Calculated properties

formula	space group	method	hole mass (harmonic mean over directions) [m_e]
Y3ScIn4O12	Pm	r2SCAN+D3(BJ)	1.343